Calculations on a Mo atom (bonded to 5 S at 2.37 to 2.39 Å; 2.4 Å from the defect's centre; 2.9 Å into the monolayer MoS2 from the other interface) at an S vacancy (charge -2; spin moment 2 μB; 1.6 Å into the monolayer MoS2 from the interface) in a stack of amorphous Al2O3 on monolayer MoS2 with HSE06 on HSE06+D3(BJ) geometries (remark: one small model of the interface) yield a ground-state IAO charge of Mo of 0.33 e.